LaMgGa<sub>2</sub> (Pnma) | r²SCAN | average volume per atom: 23.6 Å³ per atom
Cu<sub>3</sub>ZnF<sub>8</sub> (Cm) | r2SCAN+U | average volume per atom: 13.3 Å³ per atom
MgHfPd (P4/nmm) | r²SCAN | average volume per atom: 18.4 Å³ per atom
ZrWAl (R-3m) | r²SCAN | average volume per atom: 18.2 Å³ per atom
Hf<sub>2</sub>ZrRh (P4/mmm) | r²SCAN | average volume per atom: 19.8 Å³ per atom
CrFeRh (I4mm) | r²SCAN | average volume per atom: 13.4 Å³ per atom
BaAu<sub>2</sub>GeSe<sub>2</sub>S<sub>2</sub> (C2) | r2SCAN+rVV10 | average volume per atom: 26.1 Å³ per atom
Na4Sn3S8 (C2/c) | r²SCAN | average volume per atom: 24.5 Å³ per atom